First-principles data

r²SCAN+rVV10 run on Ba2MgIr [R3m] finished: net moment = 0.0 μB/atom